Simulation summary

HSE06 ΔSCF on r2SCAN geometries gives a Ga atom (neighbours O at 1.86, 1.90 and 1.99 Å; H at 1.57 Å; nearest metal Ga at 3.06 Å; 1.57 Å from the defect) at an O vacancy holding two H (charge 0; as two H on metals; the missing O was bonded to 3 Ga; nearest metals Ga at 1.6 Å, Ga at 2.2 Å, Ga at 3.1 Å, Zn at 3.2 Å and Ga at 3.3 Å) in amorphous oxide of Ga and Zn in the atomic ratio 2:1 (remark: not checked against measurements; a learned potential made the glass) a core-electron binding energy shift ΔCEBE of Ga 2p from the Ga mean in the defect-free film of 0.06 eV.
HSE06 hybrid DFT predicts that an erbium-for-zirconium substitution (ErZr) in zircon-type ZrSiO<sub>4</sub> has a closest erbium–oxygen distance, charge state +1 of 2.13 Å, a magnitude of the Er displacement from its lattice site for defect charge +1 of 0.22 Å, a closest erbium–oxygen distance, charge state -1 of 2.23 Å and a magnitude of the Er displacement from its lattice site for defect charge -1 of 0.00 Å.